binary-encounter-Bethe (BEB) theory on G0W0 levels//ωB97X-D3(BJ) run on gaseous Ru(allyl)Cl(CO)2, name: (allyl)dicarbonylchlororuthenium (remark: not checked against measurements) finished: total electron impact ionisation cross-section at 70 eV = 23.4 Å², total electron impact ionisation cross-section at 100 eV = 23.0 Å², total electron impact ionisation cross-section at 200 eV = 18.6 Å², total electron impact ionisation cross-section at 500 eV = 11.1 Å², total electron impact ionisation cross-section at 1000 eV = 6.78 Å²
binary-encounter-Bethe (BEB) theory on G0W0 levels//ωB97X-D3(BJ) run on gaseous TeH(NHtBu), name: (tert-butylamido)hydridotellurium (remark: not checked against measurements) finished: total electron impact ionisation cross-section at 70 eV = 20.2 Å², total electron impact ionisation cross-section at 100 eV = 19.2 Å², total electron impact ionisation cross-section at 200 eV = 14.8 Å², total electron impact ionisation cross-section at 500 eV = 8.45 Å², total electron impact ionisation cross-section at 1000 eV = 5.07 Å²